MgCl2(0001) covered by BaF2(111) by r2SCAN+rVV10 -> interface separation energy 0.183 J m⁻², shortest film–substrate distance 3.06 Å, dipole potential step across the interface 0.243 eV
BaMgF4(010) covered by HgCdTe2(100) [zincblende (110)] by r2SCAN+rVV10 -> interface separation energy 0.177 J m⁻², shortest film–substrate distance 2.61 Å, dipole potential step across the interface 0.122 eV
4H SiC(0001)A covered by WB2(0001) by r2SCAN+rVV10 (remark: this method failed a lab check: work of separation) -> interface separation energy 5.64 J m⁻²
ScAlN2(010) [wurtzite (10-10)] covered by CdO(100) by r2SCAN+rVV10 -> interface separation energy 1.74 J m⁻², shortest film–substrate distance 2.15 Å, dipole potential step across the interface 0.294 eV
NaO(10-10) covered by IrO2(100) by r2SCAN+rVV10 (remark: this method failed a lab check: work of separation) -> interface separation energy 1.89 J m⁻²
cubic ZnS(110) covered by SnO2(100) by r2SCAN+rVV10 -> interface separation energy 0.435 J m⁻², shortest film–substrate distance 1.93 Å, dipole potential step across the interface 0.529 eV
stack of two BiOCl monolayers by r2SCAN+rVV10 -> separation work 0.403 J m⁻², tangential interface stiffness (K_t) 35.4 GPa/nm, z_min(upper-layer nuclei) − z_max(lower-layer nuclei) 2.23 Å
F-43m InSb(111)A on Pnma BaI2(001) by r2SCAN+rVV10 -> interface separation energy 0.332 J m⁻², shortest film–substrate distance 3.09 Å, dipole potential step across the interface 0.165 eV
Fm-3m K2SnCl6(111) on P63/m Ba4Ta2O9(0001) by r2SCAN+rVV10 -> interface separation energy 0.599 J m⁻², shortest film–substrate distance 2.57 Å, dipole potential step across the interface 1.00 eV
KPrO2(0001) covered by MgCl2(0001) by r2SCAN+rVV10 -> interface separation energy 0.155 J m⁻², shortest film–substrate distance 3.42 Å, dipole potential step across the interface 0.262 eV
LiCoO2(0001) covered by MgAl2O4(111), lattice match 3 by r2SCAN+rVV10 -> interface separation energy 3.60 J m⁻², shortest film–substrate distance 1.71 Å, dipole potential step across the interface 2.66 eV
Cu2CdSiS4(110) covered by CaCl2(010) by r2SCAN+rVV10 -> interface separation energy 0.261 J m⁻², shortest film–substrate distance 2.64 Å, dipole potential step across the interface 0.531 eV
P4/nmm LaOCl(001) on Fm-3m LiCl(100) by r2SCAN+rVV10 -> interface separation energy 0.182 J m⁻², shortest film–substrate distance 2.99 Å, dipole potential step across the interface -0.0564 eV
SrCaGe(100) covered by SrS(100) by r2SCAN+rVV10 -> interface separation energy 0.652 J m⁻², shortest film–substrate distance 2.79 Å, dipole potential step across the interface -0.111 eV
Zn2SiO4(21-31) covered by Al(110) by r2SCAN+rVV10 (remark: this method failed a lab check: work of separation) -> interface separation energy 1.70 J m⁻²
Fm-3m Cu(111) on Fd-3m HfMo2(111), fit 2 by r2SCAN+rVV10 -> interface separation energy 3.96 J m⁻², shortest film–substrate distance 2.52 Å, work function of the film minus that of the substrate 0.126 eV